According to PBE+U, neutral antisite Zn on the vanadium sublattice (Zn_{V}) in monoclinic zinc metavanadate (ZnV2O6) [C2] (36-atom simulation cell) has a net spin magnetic moment per cell of 2.999 μ_B and a largest local spin magnetic moment μ_spin of 0.744 μ_B.
At the PBEsol+D3 level, a nanosheet of hexagonal bismuth telluride iodide (BiTeI) [P63mc] (1-layer slab) (remark: doubtful) shows an E_vac − E_VBM of 5.48 eV.
According to GGA-PBEsol, the (10-10) hexagonal MoZrP surface [P-62m] (d_slab = 11.9 Å) (remark: doubtful) has a DOS near EF (about ±0.2 eV) of 0.577 states/eV per atom.
According to PW91, the (0 0 1) γ-lithium aluminum oxide surface (d_slab = 9.4 Å) has an E_vac − E_VBM of 6.37 eV.